TiN(111), with a full layer of O in the places of the next N, and H on one O in three, reaction Ru(cymene)(chd) → C16H21Ru* + H* (by C-H scission; Ru(cymene)(chd) = (1,3-cyclohexadiene)(p-cymene)ruthenium), 0.93 nm² cell, gas at 10 Pa
functional: transition-state theory on optB88-vdW//r2SCAN+rVV10
remark: r2SCAN+rVV10 missed its lab check on sticking probabilities; crowded by its periodic images; the product can fall back, so it assumes a further step that takes 1 s; with estimated vibrations
log10 of the net turnover frequency in s⁻¹ at 150 °C, neglecting competing reactions: -24.5
log10 of the net turnover frequency in s⁻¹ at 250 °C, neglecting competing reactions: -20.7
log10 of the net turnover frequency in s⁻¹ at 350 °C, neglecting competing reactions: -19.7
log10 of the net turnover frequency in s⁻¹ at 450 °C, neglecting competing reactions: -19.1

W(110) with a (2×1) overlayer of 0.5 ML O in threefold hollow sites, tricarbonyl(trimethylenemethane)ruthenium adsorbed, 1.13 nm² cell
functional: rev-vdW-DF2//r2SCAN+rVV10
remark: not checked against measurements; a bond of the adsorbed molecule is much longer than in the gas; a lower, reacted state exists
E_ads of the molecule (negative = bound): -0.77 eV

clean (0001) surface of ruthenium, tris(tert-butoxy)(hydroxy)silane adsorbed on a full inhibitor layer of aniline (bound by aniline → C6H6N* + ½ H2; 1.9 per nm²), 1.57 nm² cell
functional: optB88-vdW//r2SCAN+rVV10
remark: not checked against measurements
E_ads of the molecule (negative = bound): -1.72 eV

bare a-HfO2, tricarbonyl(trimethylenemethane)ruthenium adsorbed, 1.19 nm² cell, gas at 10 Pa
functional: transition-state theory on HSE06-D3(BJ)//r2SCAN+rVV10
remark: not checked against measurements; one patch of a glass that a learned potential made; the adsorbed molecule has a nearly broken bond
common logarithm of the fraction of sites occupied by the intact molecule at equilibrium at 250 °C, disregarding reactions: -3.2

amorphous SiO2 with 4.1 OH/nm², reaction O-[C10H23Si]* + HfCl4 → O-HfCl3* + [C10H23Si]Cl at a full inhibitor layer of (dimethylamino)dimethyl(octyl)silane (bound by SiMe2(nOct)(NMe2) + H* → SiC10H23* + C2H7N; 2.8 per nm²), 1.45 nm² cell, gas at 10 Pa
functional: transition-state theory on ωB97M-V//r2SCAN+rVV10
remark: not checked against measurements; an unconfirmed saddle; one patch of a glass that a learned potential made; the slab has a lower form; with estimated vibrations
log10 of the forward rate constant from the adsorbed state (s⁻¹) at 250 °C: -6.5

amorphous Si3N4 with 4.3 NH2 and 4.3 NH per nm², reaction Ru(tmm)(CO)3 → Ru(tmm)(CO)2* + CO (Ru(tmm)(CO)3 = tricarbonyl(trimethylenemethane)ruthenium) at a full inhibitor layer of octylphosphonic acid (bound by OctPO3H2 + NH2* → PC8H18O3* + NH3; 4.3 per nm²), less one molecule per cell,, 1.16 nm² cell
functional: optB88-vdW//r2SCAN+rVV10
remark: not checked against measurements; a lower path may exist; a structure isn't fully relaxed; energies may be too low, as the slab itself rearranged; from a constrained structure, not a true saddle; its edge-sharing tetrahedra may be unusually reactive; one patch of a glass that a learned potential made; the reference layer relaxed to a lower form; the slab has a lower form
ETS − E(separated reactants): 6.04 eV
activation energy from the adsorbed state: 6.98 eV
transition-state destabilization by the inhibitor (positive if raised), inhibited minus uninhibited surface at their respective best sites: 5.33 eV

Si(100)-(2×1), with one OH and one H on each dimer, and every OH on the same side of the row, reaction Si-H* + RuO4 → Si-(RuO4·H)*, 1.18 nm² cell
functional: optB88-vdW//r2SCAN+rVV10
remark: not checked against measurements; a structure isn't fully relaxed; its electronic state is in doubt; other bonds change too
E(adsorbed products) − E(separated reactants): -2.96 eV

clean (111) surface of copper, reaction C4H9S* + H2O → Et2S + OH* at a full inhibitor layer of diethyl sulfide (bound by Et2S → C4H9S* + ½ H2; 2.7 per nm²), 1.48 nm² cell
functional: RPBE//r2SCAN+rVV10
remark: r2SCAN+rVV10 missed its lab check on layers' densities and losses
activation energy from the adsorbed state: 0.73 eV
ETS − E(separated reactants): 0.75 eV
E(adsorbed products) − E(separated reactants): -0.41 eV
reaction energy from the separated reactants to the separated products: -1.09 eV
energy of desorption of the volatile product: -0.67 eV

amorphous Al2O3 with 7.2 OH/nm², reaction C8H11O3Si* + H2 → C8H12O3Si + H* at a full inhibitor layer of trimethoxy(phenyl)silane (bound by SiPh(OMe)3 + H* → SiC8H11O2* + CH4O; 1.8 per nm²), 1.11 nm² cell, gas at 10 Pa
functional: transition-state theory on ωB97M-V//r2SCAN+rVV10
remark: r2SCAN+rVV10 missed its lab check on layers' densities and losses; crowded by its periodic images; one patch of a glass that a learned potential made; other bonds change too; the slab has a lower form; with estimated vibrations
log10 of the net turnover frequency in s⁻¹ at 150 °C, neglecting competing reactions: -26.7
log10 of the net turnover frequency in s⁻¹ at 250 °C, neglecting competing reactions: -19.9
log10 of the net turnover frequency in s⁻¹ at 350 °C, neglecting competing reactions: -15.3
log10 of the net turnover frequency in s⁻¹ at 450 °C, neglecting competing reactions: -12.0